Ba1 Hg1 I2 O2 Pb1 in Cm, monoclinic; DFT-LDA (remark: doubtful: it includes the strain energy of another functional's geometry); formation enthalpy -1.58 eV atom⁻¹
In4 Ti5 in I4/mmm, tetragonal; r2SCAN meta-GGA (remark: doubtful: it includes the strain energy of another functional's geometry); formation enthalpy -0.17 eV atom⁻¹
Co3 Hf2 Ni4 in C2/m, monoclinic; r2SCAN meta-GGA; formation enthalpy -0.38 eV atom⁻¹
diiron trisulfide in C2/m, monoclinic; r2SCAN meta-GGA (remark: doubtful); formation enthalpy -0.35 eV atom⁻¹
double perovskite Ba2MgWO6 in Fm-3m; r2SCAN meta-GGA; formation enthalpy -3.05 eV atom⁻¹
Fe7 Mn3 in P3m1, trigonal; PET-OMat-S (machine-learned potential); formation enthalpy 0.04 eV atom⁻¹
Ag1 Ba2 O4 Y1 in P4/mmm, tetragonal; DFT (PBEsol); formation enthalpy -2.49 eV atom⁻¹
Bi1 Cu3 O4 in P6₃/mmc, hexagonal; rev-vdW-DF2; formation enthalpy -0.64 eV atom⁻¹